1. Cd3SeTe2(010) surface in Imm2, 20.2 Å film: HSE06@PBE theoretical band gap 1.53 eV